First-principles data

r²SCAN on HSE06 geometries predicts that a Tc-for-Ge substitution in rutile GeO2 (charge 0, spin 3/2, about D2h symmetry, nucleus: O with 2 Ge at 1.86 Å and 1 Tc at 1.98 Å, 1.98 Å from the atom with the most spin, mean of 2 alike) has a quadrupole coupling eQVzz/h of ¹⁷O of 6.95 MHz and a net spin on the atom (in its Voronoi cell) of 0.078 electrons.

r²SCAN on HSE06 geometries gives the complex formed by an Al-for-Hf substitution and a F-for-O substitution in HfZrO4 (Pc, monoclinic) (polar orthorhombic phase, Hf and Zr in alternate (001) planes, charge +1, spin 1/2, on the O site with 2 Hf and 1 Zr at a mean 2.11 Å, about C1 symmetry, nucleus: O with 2 Hf at 2.01 to 2.20 Å and 1 Zr at 2.16 Å, 2.72 Å from the atom with the most spin) (remark: a lower, rearranged state exists) a quadrupole coupling eQVzz/h of ¹⁷O of 1.57 MHz and a net spin on the atom (in its Voronoi cell) of 0.042 electrons.

r²SCAN on HSE06 geometries predicts that the complex formed by an Al-for-Hf substitution and a vacant O site in HfO2 (Pca2_1, orthorhombic) (charge +2, spin 1/2, on the O site with 4 Hf at a mean 2.18 Å, about C1 symmetry, nucleus: O with 1 Al at 1.96 Å and 2 Hf at 2.05 to 2.17 Å, 2.38 Å from the atom with the most spin) (remark: the electron may be partly the host's own) has a quadrupole coupling eQVzz/h of ¹⁷O of -2.59 MHz and a net spin on the atom (in its Voronoi cell) of 0.214 electrons.

DD-PBE0 on HSE06 geometries gives a Co-for-Hf substitution in HfSiO4 (I4_1/amd, tetragonal) (charge -1, spin 2, about C2v symmetry, nucleus: O with 1 Si at 1.63 Å, 1 Co at 2.03 Å and 1 Hf at 2.23 Å, 2.03 Å from the atom with the most spin, mean of 2 alike) (remark: the sign means little, as η is near 1) a quadrupole coupling eQVzz/h of ¹⁷O of 3.18 MHz.

r²SCAN on HSE06 geometries predicts that the complex formed by a Ge-for-Y substitution and interstitial O in cubic Y2O3 (Ia-3, cubic) (charge +2, spin 1/2, on the Y site with 6 O at a mean 2.28 Å, about C1 symmetry, nucleus: O with 1 O at 1.44 Å, 1 Ge at 1.92 Å and 2 Y at 2.54 to 2.68 Å, part of the defect, 2.58 Å from the atom with the most spin) has a quadrupole coupling eQVzz/h of ¹⁷O of -16.4 MHz and a net spin on the atom (in its Voronoi cell) of 0.095 electrons.

r²SCAN on HSE06 geometries gives the complex formed by a vacant O site and H in an interstitial position in ZrSiO4 (I4_1/amd, tetragonal) (charge 0, spin 1/2, about Cs symmetry, nucleus: O with 1 Si at 1.63 Å and 2 Zr at 2.18 to 2.20 Å, 2.18 Å from the atom with the most spin) (remark: this charge is never the stable one; the sign means little, as η is near 1) a quadrupole coupling eQVzz/h of ¹⁷O of 2.67 MHz.

r²SCAN on HSE06 geometries predicts that the complex formed by a Sc-for-Zr substitution and a Ti-for-Zr substitution in monoclinic ZrO2 (P2_1/c, monoclinic) (charge 0, spin 1/2, about C1 symmetry, nucleus: O with 2 Zr at 2.05 to 2.07 Å and 1 Sc at 2.12 Å, 2.69 Å from the atom with the most spin) (remark: a lower, rearranged state exists) has a quadrupole coupling eQVzz/h of ¹⁷O of 1.27 MHz and a net spin on the atom (in its Voronoi cell) of 0.080 electrons.

r²SCAN on HSE06 geometries predicts that an Ag-for-Mg substitution in B1 MgO (charge 0, spin 1/2, about D4h symmetry, nucleus: O with 5 Mg at 1.99 to 2.12 Å and 1 Ag at 2.26 Å, 2.26 Å from the atom with the most spin, mean of 4 alike) has a quadrupole coupling eQVzz/h of ¹⁷O of -0.98 MHz and a net spin on the atom (in its Voronoi cell) of 0.045 electrons.

r²SCAN on HSE06 geometries predicts that an Ag-for-Al substitution in corundum (Al2O3) (charge -1, spin 1/2, about C1 symmetry, nucleus: O with 3 Al at 1.79 to 1.91 Å and 1 Ag at 2.08 Å, 2.08 Å from the atom with the most spin) has a quadrupole coupling eQVzz/h of ¹⁷O of 1.76 MHz and a net spin on the atom (in its Voronoi cell) of 0.064 electrons.

r²SCAN on HSE06 geometries gives a Ta-for-Ga substitution in monoclinic Ga2O3 (charge +1, spin 1/2, on the Ga site with 6 O at a mean 2.00 Å, about Cs symmetry, nucleus: O with 4 Ga at 1.87 to 2.09 Å, 3.66 Å from the atom with the most spin, mean of 2 alike) (remark: sensitive to the k-mesh) a quadrupole coupling eQVzz/h of ¹⁷O of -2.31 MHz and a net spin on the atom (in its Voronoi cell) of 0.005 electrons.

r²SCAN on HSE06 geometries gives N on O's site next to interstitial Na in α-quartz SiO2 (P3221) (charge -1, spin 1/2, about C1 symmetry, nucleus: O with 2 Si at 1.63 Å, 4.08 Å from the atom with the most spin) (remark: this charge is never the stable one) a quadrupole coupling eQVzz/h of ¹⁷O of -5.17 MHz and a net spin on the atom (in its Voronoi cell) of 0.019 electrons.

DD-PBE0 on HSE06 geometries predicts that the complex formed by a Mg-for-Ti substitution and a vacant O site in rutile TiO2 (P4_2/mnm, tetragonal) (charge +1, spin 1/2, about C1 symmetry, nucleus: O with 3 Ti at 1.92 to 2.10 Å, 2.59 Å from the atom with the most spin) (remark: this charge is never the stable one; the sign means little, as η is near 1) has a quadrupole coupling eQVzz/h of ¹⁷O of -1.71 MHz.

DD-PBE0 on HSE06 geometries gives the complex formed by an Ag-for-Zn substitution and a vacant Zn site in wurtzite ZnO (P6_3mc, hexagonal) (charge 0, spin 1/2, about Cs symmetry, nucleus: O with 4 Zn at 1.98 Å, 2.98 Å from the atom with the most spin) (remark: the sign means little, as η is near 1) a quadrupole coupling eQVzz/h of ¹⁷O of -0.47 MHz.